Computed values

YAlCO in R-3m, (11-20) surface plane, 8.6 Å film by DFT-PBEsol => E_vac − E_CBM 2.62 eV
Pb3SnSe4, (110) thin film, about 12 Å thick ({100} on the underlying cubic axes), with Ge for the outermost Sn by DFT-HSE06 => E_vac − E_CBM 3.29 eV